Simulation summary

compound	symmetry	system	measured	method	result
Au3 Na1 Te4 Ti1	P-43m	-	-	DFT (PBEsol)	elastic constant C44 3.01 GPa; Poisson's ratio (Hill average) 0.442
Ag1 Ga1 Ge1 Se4	I-4	neutral Vac_{Ag} center, 56-atom simulation cell	undoped Ag1 Ga1 Ge1 Se4 (tetragonal): band gap = 2.27 eV	DFT (PBEsol)	computed widest gap near the Fermi level 1.135 eV; computed gap between filled and empty levels 0.000 eV